{"formula": "amorphous 1:4:1 indium-gallium-zinc oxide", "case": "O atom (neighbours Ga at 1.88 Å (which has 4 O), Ga at 1.95 Å (5 O), Ga at 1.95 Å (4 O); 3.85 Å from the defect) at an O vacancy (charge 0; the missing O was bonded to 2 Ga and 1 Zn; nearest metals Ga at 1.5 Å, Ga at 1.6 Å, Zn at 2.7 Å, Ga at 3.0 Å and Ga at 3.5 Å)", "xc": "r2SCAN", "remark": "not checked against measurements; a learned potential made the glass; with the core hole its sign may differ", "O 1s binding energy shift without final-state effects, relative to the O average in the defect-free film [eV]": 0.81, "O 1s binding energy shift without final-state effects, relative to the same atom in the absence of the defect [eV]": 0.96}